Simulation summary

[r²SCAN] Ag₂BeGeS₄ (space group I4̄2m), on the lattice of BeAg2SnS4: shear modulus (Hill average) = 25.73 GPa, Young's modulus (Hill average) = 66.31 GPa, elastic constant C11 = 70.90 GPa, elastic constant C12 = 39.73 GPa, elastic constant C13 = 40.90 GPa
[GGA-PBEsol] Ba₃Cl₂O₅Tb₂ (space group I4/mmm), +1.2% biaxial strain in the (110) plane: strain normal to the (110) plane = -0.675 %
[r²SCAN] Al₃NiPtRh (space group Pmmm): density = 9.229 g/cm³, mean distance to the nearest neighbour = 2.538 Å
[PET-OMat-S (machine-learned potential)] BeCuSe₂ (space group I4̄2d): volume = 19.0 Å³ per atom
[HISS] Ga₂Rh₂Sn (space group P3̄m1) (remark: without LO-TO splitting): top optical phonon = 235 cm⁻¹
[WC] Nb8Re (space group I4/mmm): density of states within about 0.2 eV of the Fermi level = 1.136 states/eV per atom
[HSE] MoRu₄Ti₅ (space group P4/mmm), +4.5% shear strain between [001] and [110]: calculated band gap = 0.00 eV
[SG4] MgNb2O5 (space group Cmcm): volume = 12.3 Å³ per atom
[r²SCAN] CoGe₄ (space group P3₁21), on the lattice of RuGe4: density of states within about 0.4 eV of the Fermi level = 0.252 states/eV per atom, shear modulus (Hill average) = 52.49 GPa, Young's modulus (Hill average) = 124.9 GPa, elastic constant C11 = 140.5 GPa, elastic constant C12 = 41.03 GPa, elastic constant C13 = 20.03 GPa
[r²SCAN] Pd4NiAgSn2 (space group P4/nmm): energy of formation = -0.34 eV per atom
[r²SCAN] Sc3Hf2TaIr6 (space group Cmmm): lattice constant a = 4.368 Å, lattice constant b = 13.09 Å, lattice constant c = 7.063 Å, density = 15.01 g/cm³, mean distance to the nearest neighbour = 2.778 Å
[TASK] C₁₂H₁₂N₂Te₂ (space group P1̄): hole mass (harmonic mean over directions) = 1.377 m_e